Calculated properties

Compound, Symmetry, System, Theory, Remark, Result
YBi(PO4)2, I-4m2, electrons, HSE06 + SOC, -, (S²σ/τ)_max at T = 300 K subject to abs(S) ≥ 100 μV/K 11 ×10¹⁰ W/(m K² s)
BaCa(BO₃)F, #8, p-type carriers, r2SCAN + SOC, -, (S²σ/τ)_max at T = 300 K 6.4 ×10¹⁰ W/(m K² s); (S²σ/τ)_max at T = 600 K 5.9 ×10¹⁰ W/(m K² s); (S²σ/τ)_max at T = 900 K 4.6 ×10¹⁰ W/(m K² s)
CdAl4O7, C2/c, electrons, HSE06 + SOC, -, (S²σ/τ)_max at T = 300 K 2.7 ×10¹⁰ W/(m K² s); (S²σ/τ)_max at T = 600 K 7.5 ×10¹⁰ W/(m K² s); (S²σ/τ)_max at T = 900 K 13 ×10¹⁰ W/(m K² s)
Ba₃ZnNb₂O₉, #164, free carriers (electrons), r2SCAN + SOC, -, (S²σ/τ)_max at T = 300 K 22 ×10¹⁰ W/(m K² s); (S²σ/τ)_max at T = 600 K 48 ×10¹⁰ W/(m K² s); (S²σ/τ)_max at T = 900 K 66 ×10¹⁰ W/(m K² s)
GeSb2Te4, R3m, holes, r2SCAN + SOC, "The undoped crystal's own electrons and holes change the coefficient by 10 μV/K or more up to 10¹⁹ per cm³ at 300 K, up to 10²⁰ at 600 K and up to 10²⁰ at 900 K, and the second set's often at heavier doping and lower temperature too. Those values hang on the overlap, and on giving electrons and holes the same relaxation time. r2SCAN can close a real gap. HSE06 gives these bands no gap", (S²σ/τ)_max at T = 300 K 4.8 ×10¹⁰ W/(m K² s); (S²σ/τ)_max at T = 600 K 9.5 ×10¹⁰ W/(m K² s); (S²σ/τ)_max at T = 900 K 16 ×10¹⁰ W/(m K² s)
UO2F2, R-3m, holes, HSE06 + SOC, -, (S²σ/τ)_max at T = 300 K 7.6 ×10¹⁰ W/(m K² s); (S²σ/τ)_max at T = 600 K 18 ×10¹⁰ W/(m K² s); (S²σ/τ)_max at T = 900 K 24 ×10¹⁰ W/(m K² s)
rosiaite-type CaSb₂O₆, -, p-type carriers, HSE06 + SOC, "The holes are so heavy that they may hop rather than move in bands, which the calculation assumes", (S²σ/τ)_max at T = 300 K 18 ×10¹⁰ W/(m K² s); (S²σ/τ)_max at T = 600 K 27 ×10¹⁰ W/(m K² s); (S²σ/τ)_max at T = 900 K 29 ×10¹⁰ W/(m K² s)
ZrNb₃O₆, #148, free carriers (electrons), r2SCAN + SOC, "The undoped crystal's own electrons and holes change the coefficient by 10 μV/K or more up to 10¹⁸ per cm³ at 900 K, and the second set's often at heavier doping and lower temperature too. Those values hang on the gap, and on giving electrons and holes the same relaxation time. r2SCAN usually makes a gap too narrow. HSE06 gives these bands a gap of 1.93 eV", (S²σ/τ)_max at T = 300 K 12 ×10¹⁰ W/(m K² s); (S²σ/τ)_max at T = 600 K 12 ×10¹⁰ W/(m K² s); (S²σ/τ)_max at T = 900 K 9.7 ×10¹⁰ W/(m K² s)
Y₄Te₃Se₄, #12, free carriers (electrons), r2SCAN + SOC, -, (S²σ/τ)_max at T = 300 K 30 ×10¹⁰ W/(m K² s); (S²σ/τ)_max at T = 600 K 48 ×10¹⁰ W/(m K² s); (S²σ/τ)_max at T = 900 K 55 ×10¹⁰ W/(m K² s)
Hf3SiO8, P-43m, holes, r2SCAN + SOC, "The holes are so heavy that they may hop rather than move in bands, which the calculation assumes", (S²σ/τ)_max at T = 300 K 35 ×10¹⁰ W/(m K² s); (S²σ/τ)_max at T = 600 K 43 ×10¹⁰ W/(m K² s); (S²σ/τ)_max at T = 900 K 44 ×10¹⁰ W/(m K² s)
Na₃AgS₂, #72, p-type carriers, HSE06 + SOC, -, (S²σ/τ)_max at T = 300 K 13 ×10¹⁰ W/(m K² s); (S²σ/τ)_max at T = 600 K 22 ×10¹⁰ W/(m K² s); (S²σ/τ)_max at T = 900 K 27 ×10¹⁰ W/(m K² s)
Ca₃Ga₂N₄, #15, free carriers (electrons), r2SCAN + SOC, -, (S²σ/τ)_max at T = 300 K 4.1 ×10¹⁰ W/(m K² s); (S²σ/τ)_max at T = 600 K 14 ×10¹⁰ W/(m K² s); (S²σ/τ)_max at T = 900 K 25 ×10¹⁰ W/(m K² s)
Mg(BH₄)₂, #102, free carriers (electrons), r2SCAN + SOC, -, (S²σ/τ)_max at T = 300 K 3.3 ×10¹⁰ W/(m K² s); (S²σ/τ)_max at T = 600 K 9.1 ×10¹⁰ W/(m K² s); (S²σ/τ)_max at T = 900 K 17 ×10¹⁰ W/(m K² s)
ordered ZnTe₀.₂Se₀.₈, #160, free carriers (electrons), r2SCAN + SOC, "The undoped crystal's own electrons and holes change the coefficient by 10 μV/K or more up to 10¹⁸ per cm³ at 900 K, and the second set's often at heavier doping and lower temperature too. Those values hang on the gap, and on giving electrons and holes the same relaxation time. r2SCAN usually makes a gap too narrow. HSE06 gives these bands a gap of 1.17 eV", (S²σ/τ)_max at T = 300 K 1.4 ×10¹⁰ W/(m K² s); (S²σ/τ)_max at T = 600 K 3.8 ×10¹⁰ W/(m K² s); (S²σ/τ)_max at T = 900 K 6.8 ×10¹⁰ W/(m K² s)
CuGaTeS, #9, p-type carriers, r2SCAN + SOC, "The undoped crystal's own electrons and holes change the coefficient by 10 μV/K or more up to 10¹⁸ per cm³ at 900 K, and the second set's often at heavier doping and lower temperature too. Those values hang on the gap, and on giving electrons and holes the same relaxation time. r2SCAN usually makes a gap too narrow. HSE06 gives these bands a gap of 1.55 eV", (S²σ/τ)_max at T = 300 K subject to abs(S) ≥ 100 μV/K 5.2 ×10¹⁰ W/(m K² s)
Al5P3S3, Pmm2, holes, r2SCAN + SOC, -, (S²σ/τ)_max at T = 300 K 12 ×10¹⁰ W/(m K² s); (S²σ/τ)_max at T = 600 K 19 ×10¹⁰ W/(m K² s); (S²σ/τ)_max at T = 900 K 23 ×10¹⁰ W/(m K² s)
BiInO3, Pna21, electrons, r2SCAN + SOC, -, (S²σ/τ)_max at T = 300 K 14 ×10¹⁰ W/(m K² s); (S²σ/τ)_max at T = 600 K 23 ×10¹⁰ W/(m K² s); (S²σ/τ)_max at T = 900 K 26 ×10¹⁰ W/(m K² s)
beta-BaHf(PO₄)₂, -, free carriers (electrons), r2SCAN + SOC, -, (S²σ/τ)_max at T = 300 K 3.9 ×10¹⁰ W/(m K² s); (S²σ/τ)_max at T = 600 K 10 ×10¹⁰ W/(m K² s); (S²σ/τ)_max at T = 900 K 16 ×10¹⁰ W/(m K² s)
K2(HCO3)F·H2O, P21/m, holes, r2SCAN + SOC, "The holes are so heavy that they may hop rather than move in bands, which the calculation assumes", (S²σ/τ)_max at T = 300 K 9.0 ×10¹⁰ W/(m K² s); (S²σ/τ)_max at T = 600 K 6.7 ×10¹⁰ W/(m K² s); (S²σ/τ)_max at T = 900 K 4.9 ×10¹⁰ W/(m K² s)
AgMg₂F₅, #63, free carriers (electrons), HSE06 + SOC, -, (S²σ/τ)_max at T = 300 K 3.2 ×10¹⁰ W/(m K² s); (S²σ/τ)_max at T = 600 K 9.1 ×10¹⁰ W/(m K² s); (S²σ/τ)_max at T = 900 K 17 ×10¹⁰ W/(m K² s)
Sr₆Y₂Al₄O₁₅, #5, free carriers (electrons), HSE06 + SOC, -, (S²σ/τ)_max at T = 300 K 2.7 ×10¹⁰ W/(m K² s); (S²σ/τ)_max at T = 600 K 7.4 ×10¹⁰ W/(m K² s); (S²σ/τ)_max at T = 900 K 13 ×10¹⁰ W/(m K² s)
Sr₂ZnSbP, #36, free carriers (electrons), HSE06 + SOC, -, (S²σ/τ)_max at T = 300 K 6.2 ×10¹⁰ W/(m K² s); (S²σ/τ)_max at T = 600 K 12 ×10¹⁰ W/(m K² s); (S²σ/τ)_max at T = 900 K 18 ×10¹⁰ W/(m K² s)
Y2SiO5, Pnma, holes, HSE06 + SOC, -, (S²σ/τ)_max at T = 300 K 23 ×10¹⁰ W/(m K² s); (S²σ/τ)_max at T = 600 K 33 ×10¹⁰ W/(m K² s); (S²σ/τ)_max at T = 900 K 37 ×10¹⁰ W/(m K² s)
Be₂GeSiP₄, #82, free carriers (electrons), r2SCAN + SOC, "The undoped crystal's own electrons and holes change the coefficient by 10 μV/K or more up to 10¹⁸ per cm³ at 900 K, and the second set's often at heavier doping and lower temperature too. Those values hang on the gap, and on giving electrons and holes the same relaxation time. r2SCAN usually makes a gap too narrow. HSE06 gives these bands a gap of 1.55 eV", (S²σ/τ)_max at T = 300 K subject to abs(S) ≥ 100 μV/K 2.3 ×10¹⁰ W/(m K² s); (S²σ/τ)_max at T = 600 K subject to abs(S) ≥ 100 μV/K 7.3 ×10¹⁰ W/(m K² s)
Cu2HgSnTe2S2, Fmm2, electrons, HSE06 + SOC, -, (S²σ/τ)_max at T = 300 K 2.5 ×10¹⁰ W/(m K² s); (S²σ/τ)_max at T = 600 K 8.2 ×10¹⁰ W/(m K² s); (S²σ/τ)_max at T = 900 K 15 ×10¹⁰ W/(m K² s)
Cu₂CdSiTe₂S₂, #5, free carriers (electrons), HSE06 + SOC, -, (S²σ/τ)_max at T = 300 K subject to abs(S) ≥ 100 μV/K 1.6 ×10¹⁰ W/(m K² s); (S²σ/τ)_max at T = 600 K subject to abs(S) ≥ 100 μV/K 13 ×10¹⁰ W/(m K² s); (S²σ/τ)_max at T = 900 K subject to abs(S) ≥ 100 μV/K 30 ×10¹⁰ W/(m K² s)
Ba₂Bi₂O₂S₃, #12, p-type carriers, HSE06 + SOC, -, (S²σ/τ)_max at T = 300 K 9.6 ×10¹⁰ W/(m K² s); (S²σ/τ)_max at T = 600 K 28 ×10¹⁰ W/(m K² s); (S²σ/τ)_max at T = 900 K 42 ×10¹⁰ W/(m K² s)
Nb₃TeCl₇, #164, free carriers (electrons), HSE06 + SOC, "The electrons are so heavy that they may hop rather than move in bands, which the calculation assumes", (S²σ/τ)_max at T = 300 K 10 ×10¹⁰ W/(m K² s); (S²σ/τ)_max at T = 600 K 11 ×10¹⁰ W/(m K² s); (S²σ/τ)_max at T = 900 K 9.1 ×10¹⁰ W/(m K² s)
ZrTi2Pt4Sb4, I-42m, electrons, r2SCAN + SOC, "The undoped crystal's own electrons and holes change the coefficient by 10 μV/K or more up to 10¹⁹ per cm³ at 900 K, and the second set's often at heavier doping and lower temperature too. Those values hang on the gap, and on giving electrons and holes the same relaxation time. HSE06 gives these bands a gap of 1.40 eV", (S²σ/τ)_max at T = 300 K 7.3 ×10¹⁰ W/(m K² s); (S²σ/τ)_max at T = 600 K 20 ×10¹⁰ W/(m K² s); (S²σ/τ)_max at T = 900 K 30 ×10¹⁰ W/(m K² s)
GaSe₂, #1, p-type carriers, HSE06 + SOC, -, (S²σ/τ)_max at T = 300 K 9.1 ×10¹⁰ W/(m K² s); (S²σ/τ)_max at T = 600 K 22 ×10¹⁰ W/(m K² s); (S²σ/τ)_max at T = 900 K 34 ×10¹⁰ W/(m K² s)
BiCuW2O8, P-1, holes, r2SCAN + SOC, "The undoped crystal's own electrons and holes change the coefficient by 10 μV/K or more up to 10¹⁸ per cm³ at 600 K and up to 10¹⁹ at 900 K, and the second set's often at heavier doping and lower temperature too. Those values, of which some even have their sign reversed, hang on the gap, and on giving electrons and holes the same relaxation time. r2SCAN usually makes a gap too narrow. HSE06 gives these bands a gap of 1.81 eV; The holes are so heavy that they may hop rather than move in bands, which the calculation assumes", (S²σ/τ)_max at T = 300 K 9.1 ×10¹⁰ W/(m K² s); (S²σ/τ)_max at T = 600 K 11 ×10¹⁰ W/(m K² s); (S²σ/τ)_max at T = 900 K 9.8 ×10¹⁰ W/(m K² s)
K₃VO₂(SO₄)₂, #4, p-type carriers, r2SCAN + SOC, "The holes are so heavy that they may hop rather than move in bands, which the calculation assumes", (S²σ/τ)_max at T = 300 K 0.34 ×10¹⁰ W/(m K² s); (S²σ/τ)_max at T = 600 K 0.41 ×10¹⁰ W/(m K² s); (S²σ/τ)_max at T = 900 K 0.52 ×10¹⁰ W/(m K² s)